[r2SCAN-D4//ωB97X-D3(BJ)] gas-phase dissociative ionization e⁻ + Al(tBu) → Al⁺ + tBu + 2 e⁻ (remark: not checked against measurements): thermochemical threshold energy at 0 K = 8.30 eV